{"compound": "EuCu₅In", "space_group": "R-3m", "system": "151Eu Mössbauer spectrum", "method": "r²SCAN", "mean isomer shift against EuF3 [mm/s]": -6.5}
{"compound": "Y3Ir2PdIn2Sn", "space_group": "Amm2", "system": "119Sn Mössbauer spectrum", "method": "r²SCAN", "isomer shift against CaSnO3 or SnO2 (Sn) [mm/s]": 1.70, "quadrupole splitting (Sn) [mm/s]": 0.63, "field gradient Vzz (Sn) [×10²¹ V/m²]": -7.25, "field gradient's asymmetry (Sn)": 0.52}
{"compound": "Sc₂InP", "space_group": "R-3m", "method": "r²SCAN", "colour CIELAB (L*)": 74, "colour CIELAB (a*)": -1, "colour CIELAB (b*)": 0.00, "colour CIELAB (C*)": 1}
{"compound": "Tl2Ce2MnS6", "space_group": "C2/m", "method": "r²SCAN+rVV10 shifted to the HSE06 gap", "refractive index at long wavelengths": 2.77, "electronic permittivity": 7.69, "refractive index at 589 nm": 2.72, "birefringence at long wavelengths": 0.187, "birefringence at 589 nm": 0.414, "onset of direct absorption at 1 per μm [eV]": 1.57}
{"compound": "ordered In₀.₇₅Al₀.₂₅", "space_group": "P4/mmm", "method": "r²SCAN", "calculated band gap [eV]": 0.00}
{"compound": "Y₃Cu₄Ga₂", "space_group": "C2/m", "method": "r²SCAN", "elastic constant (C11) [GPa]": 141, "elastic constant (C12) [GPa]": 66.5, "elastic constant (C13) [GPa]": 57.8, "elastic constant (C22) [GPa]": 159, "elastic constant (C23) [GPa]": 64.7, "elastic constant (C33) [GPa]": 125}
{"compound": "MgRu2Sb", "space_group": "Fm-3m", "system": "99Ru Mössbauer spectrum", "method": "r²SCAN", "isomer shift against Ru metal (Ru) [mm/s]": -0.71, "quadrupole coupling (Ru) [mm/s]": 0.00}
{"compound": "BaCaCoO4", "space_group": "P21/m", "method": "r²SCAN+U", "elastic constant (C44) [GPa]": 19.3, "elastic constant (C55) [GPa]": 39.4, "elastic constant (C66) [GPa]": 5.1, "elastic constant (C15) [GPa]": -25.0, "elastic constant (C25) [GPa]": -2.9, "elastic constant (C35) [GPa]": -3.9}
{"compound": "MnIn₂F₆", "space_group": "P-1", "method": "r²SCAN+U", "mean electron mass [m_e]": 0.93}
{"compound": "Ca₂Cu₄Al₅", "space_group": "Fmmm", "method": "r²SCAN", "unscreened plasma energy of free electrons [eV]": 4.16, "least unscreened plasma energy over polarisations [eV]": 3.55, "lowest plasmon [eV]": 13.57, "plasmonic quality −ε1/ε2 at 633 nm": 0.33, "sunlight absorbed by an opaque piece [%]": 37, "daylight through a 10 nm film [%]": 24}
{"compound": "La₂RhPdAs₂O₂", "space_group": "P-4m2", "method": "r²SCAN", "unscreened plasma energy of free electrons [eV]": 3.72, "least unscreened plasma energy over polarisations [eV]": 0.39, "lowest plasmon [eV]": 1.59, "width of clear window above plasmon [eV]": 0.16, "sunlight absorbed by an opaque piece [%]": 58, "daylight through a 10 nm film [%]": 47}
{"compound": "Cs₂TlVBr₆", "space_group": "Fm-3m", "method": "r²SCAN+U+rVV10 shifted to the HSE06 gap", "refractive index at long wavelengths": 1.97, "electronic permittivity": 3.88, "refractive index at 589 nm": 2.08, "onset of direct absorption at 1 per μm [eV]": 2.47, "calculated onset above band gap [eV]": 0.17, "onset of direct absorption at 10 per μm [eV]": 3.54}
{"compound": "Sc₈IrPd₂", "space_group": "C2/m", "method": "r²SCAN", "plasma frequency [eV]": 1.70, "rms Fermi velocity [×10⁵ m/s]": 1.64, "resistivity times mean free path [×10⁻¹⁶ Ω m²]": 31.0, "lowest plasma frequency [eV]": 1.31, "highest plasma frequency [eV]": 2.02, "resistivity times mean free path along best axis [×10⁻¹⁶ Ω m²]": 23.2}
{"compound": "Ta₃WRu₂", "space_group": "P4/mmm", "method": "r²SCAN", "states at the Fermi level [per eV per atom]": 0.54}
{"compound": "γ-Li₃VO₄", "method": "r²SCAN", "elastic constant (C11) [GPa]": 114, "elastic constant (C12) [GPa]": 60.2, "elastic constant (C13) [GPa]": 43.3, "elastic constant (C22) [GPa]": 119, "elastic constant (C23) [GPa]": 45.9, "elastic constant (C33) [GPa]": 84.9}
{"compound": "KHoIn₂I₆", "space_group": "R3", "method": "r²SCAN+rVV10", "mean Bader charge (K) [e]": 0.83, "mean Bader charge (Ho) [e]": 1.91, "mean Bader charge (In) [e]": 0.66, "mean Bader charge (I) [e]": -0.68}
{"compound": "HfVAl", "space_group": "Imma", "method": "r²SCAN", "states at the Fermi level [per eV per atom]": 0.77}
{"compound": "CoIrCl₆", "space_group": "P1", "method": "r²SCAN+U+rVV10", "energy of formation [eV/atom]": -0.77}
{"compound": "Ca3Rh2H", "space_group": "C2/c", "method": "r²SCAN", "energy of formation [eV/atom]": -0.45}
{"compound": "Ir₄AgB₃", "space_group": "Pmmm", "method": "r²SCAN", "unscreened plasma energy of free electrons [eV]": 5.33, "least unscreened plasma energy over polarisations [eV]": 2.35, "sunlight absorbed by an opaque piece [%]": 44, "daylight through a 10 nm film [%]": 30, "width of hyperbolic range [eV]": 0.00, "mean interband ε2 from 800 to 2500 nm": 26}
{"compound": "CaGa₃Al₄", "space_group": "P4/mmm", "method": "r²SCAN", "plasma frequency [eV]": 4.84, "rms Fermi velocity [×10⁵ m/s]": 9.35, "resistivity times mean free path [×10⁻¹⁶ Ω m²]": 22.1, "lowest plasma frequency [eV]": 2.40, "highest plasma frequency [eV]": 5.68, "resistivity times mean free path along best axis [×10⁻¹⁶ Ω m²]": 17.0}
{"compound": "CaTiF₆", "space_group": "R-3", "method": "r²SCAN", "electron density of states mass [m_e]": 27, "effective density of conduction states at 300 K [per cm³]": 3.5e+21, "distance to the next conduction band [eV]": 0.00, "hole mass [m_e]": 16, "hole density of states mass [m_e]": 35, "effective density of valence states at 300 K [per cm³]": 5.1e+21}
{"compound": "body-centered cubic Rb", "method": "r²SCAN", "interband ε2 (0.5 eV)": 0.00, "interband ε2 (0.75 eV)": 0.02, "interband ε2 (1 eV)": 0.12, "interband ε2 (1.25 eV)": 0.26, "interband ε2 (1.5 eV)": 0.31, "interband ε2 (2 eV)": 0.24}
{"compound": "Ba₂RhCu", "space_group": "P6₃/mmc", "method": "r²SCAN+rVV10", "electrons per atom (filled shells, Ba 5p)": 6.0, "band centre from the Fermi level (filled shells, Ba 5p) [eV]": -13.86, "electrons per atom (filled shells, Rh 4d)": 8.9, "band centre from the Fermi level (filled shells, Rh 4d) [eV]": -1.75, "electrons per atom (filled shells, Cu 3d)": 9.8, "band centre from the Fermi level (filled shells, Cu 3d) [eV]": -2.80}